Density, by material and method

ullmannite-type IrSbSe: lab: 11.04 g/cm³ (pyrite type, 298 K, ordered, X-ray density) | calculated: GGA-PBE 10.61 g/cm³; r²SCAN 10.8 g/cm³; HSE 11.01 g/cm³
Na3Mn5Si8O24 (C2/m): lab: 3.52 g/cm³ (ungarettiite, single crystal, measured specific gravity); 3.45 g/cm³ (ungarettiite, single crystal, from X-ray cell) | calculated: r²SCAN+U+rVV10 3.49 g/cm³
NaLiSi2O5·2H2O (C2/c): lab: 2.24 g/cm³ (silinaite) | calculated: r²SCAN 2.26 g/cm³
K2PtCl6-type Rb2TiCl6: lab: 2.92 g/cm³ (298 K) | calculated: HSE 2.751 g/cm³; GGA-PBEsol 2.963 g/cm³; GGA-PBE 2.661 g/cm³
Ba3MnNb2O9 (P-3m1): lab: 6.337 g/cm³ (perovskite, theoretical density from lattice constants) | calculated: r²SCAN 6.29 g/cm³; r²SCAN+U 6.27 g/cm³; GGA-PBE 6.18 g/cm³
bridgmanite (MgSiO3) (Pnma): lab: 4.1 g/cm³ (bridgmanite, GdFeO3-type perovskite); 4.096 g/cm³ (perovskite); 4083 kg/m³, or 4.083 g/cm³ (perovskite); 4.108 g/cm³ (orthorhombic perovskite, single crystal, 298 K) | calculated: GGA-PBEsol 4.072 g/cm³; HSE 4.12 g/cm³; r²SCAN 4.1 g/cm³
NH4OCN (P4/nmm): lab: 1.342 g/cm³ (293 K) | calculated: r²SCAN+D3(BJ) 1.46 g/cm³; r²SCAN+rVV10 1.45 g/cm³
HgO (Pnma): lab: 11.211 g/cm³ (montroydite, 298 K, X-ray cell volume); 11.14 g/cm³ (298 K); 11.1 g/cm³ (montroydite, orthorhombic, 277 K); 11.193 g/cm³ (montroydite, from X-ray cell) | calculated: HSE 9.97 g/cm³; GGA-PBE 9.6 g/cm³
monoclinic TlGaSe2: lab: 6.4 g/cm³; 6.34 g/cm³ (single crystal, 293 K) | calculated: r²SCAN 6.27 g/cm³; r²SCAN+rVV10 6.47 g/cm³
CeB4 (P4/mbm): lab: 5.73 g/cm³ (X-ray lattice parameters); 5.74 g/cm³ (tetragonal, pycnometry); 5.75 g/cm³ | calculated: GGA-PBEsol 5.93 g/cm³; GGA-PBE 5.81 g/cm³; r²SCAN 5.8 g/cm³
AgZnPS4 (Pna21): lab: 3.829 g/cm³ (orthorhombic, calculated from X-ray cell) | calculated: HSE 3.69 g/cm³; r²SCAN 3.77 g/cm³
stannite Cu2ZnGeS4: lab: 4.354 g/cm³ (stannite, 300 K, X-ray) | calculated: HSE 4.32 g/cm³; GGA-PBEsol 4.486 g/cm³; r²SCAN 4.41 g/cm³